DFT results

compound	case	method	remark	¹¹⁵In quadrupolar coupling constant C_Q [MHz]	quadrupolar asymmetry
reduced-density amorphous InGaZnO<sub>4</sub> (ρ = 5.53 g cm⁻³)	In atom (with a share of the trapped electrons; neighbours O at 2.16, 2.16, 2.20 and 2.25 Å; nearest metal Ga at 2.65 Å; 1.69 Å from the defect) at an O vacancy (charge 0; the missing O was bonded to 3 In and 1 Ga; nearest metals In at 1.7 Å, Ga at 1.8 Å, In at 2.4 Å, In at 2.6 Å and Zn at 3.3 Å)	LAK on r²SCAN geometries	such values missed their lab check, which had only other elements; a learned potential made the glass	244	0.48